First-principles data

Calculations on the reaction O-H* + O-POCl2* → (O)2POCl* + HCl (later ligand exchange; following O-H* + POCl3 → O-POCl2* + HCl; the grafted P is bonded to one O of the surface) on non-crystalline SiO2 with 4.1 surface OH per nm² (1.45 nm² simulation cell) with transition-state theory on ωB97M-V//r²SCAN+rVV10 with a CCSD(T) cluster correction (remark: r2SCAN+rVV10 missed its lab check on barriers; one patch of a glass that a learned potential made) yield a common logarithm of the reaction rate constant over the barrier (s⁻¹) at T = 100 °C of -15.9, a common logarithm of the reaction rate constant over the barrier (s⁻¹) at T = 200 °C of -10.1, a common logarithm of the reaction rate constant over the barrier (s⁻¹) at T = 300 °C of -6.3 and a common logarithm of the reaction rate constant over the barrier (s⁻¹) at T = 400 °C of -3.7.

Calculations on the reaction CH3* + H* → CH4(g) (recombinative desorption) at two top atoms that face each other across a trough (Ge-CH3 and Ge-H) on otherwise hydrogen-covered germanium (110) surface (1.36 nm² simulation cell) with transition-state theory on r²SCAN+rVV10 (remark: this method missed its lab check on barriers; a state with two lone dangling bonds may have a lower, spin-polarized form) yield a base-10 logarithm of the rate constant (s⁻¹) at 300 °C, with the start of the path as the reference state of -5.2, a base-10 logarithm of the rate constant (s⁻¹) at 400 °C, with the start of the path as the reference state of -2.4 and a base-10 logarithm of the rate constant (s⁻¹) at 500 °C, with the start of the path as the reference state of -0.4.

With transition-state theory on rev-vdW-DF2//r²SCAN+rVV10, we obtain for the etch step (*N)2Si(OH)2 + H2O(g) + H2O(g) → (*N)Si(OH)3 + *NH + H2O(g) (H2O breaking the Si-N back bond, with a second H2O as the proton's relay; once the site has reacted with 1 H2O) on β-Si3N4(10-10) with a mixed termination of 4.5 NH2 nm⁻² and 4.5 NH nm⁻² (lateral cell size: 1.32 nm²) (remark: r2SCAN+rVV10 missed its lab check on barriers) a log10 of the rate constant in s⁻¹ for reaction from the adsorbed state at 25 °C of -28.0, a log10 of the rate constant in s⁻¹ for reaction from the adsorbed state at 250 °C of -11.3 and a log10 of the rate constant in s⁻¹ for reaction from the adsorbed state at 600 °C of -2.4.